| Crystal | Case | Theory | Remark | Activation barrier from the separately adsorbed reactants [eV] |
|---|---|---|---|---|
| reaction Rh(EtCp)(cod)* + O* → Rh(cod)* + cyclo[C(CH2CH3)CH(O)CHCHCH]* on Rh(100) | cod: 1,5-cyclooctadiene | rev-vdW-DF2 | this method missed its lab check; an adsorbed state has a lower form, perhaps behind a barrier; only an estimate, as no saddle converged | 0.71 |
| reaction Ru(EtCp)(dmpd)* + O* → Ru(EtCp)* + CH3C(CH2)CHC(CH3)CH2O* on Ru(10-11) | dmpd: 2,4-dimethylpentadienyl | RPBE//rev-vdW-DF2 | only an estimate, as no saddle converged | 0.41 |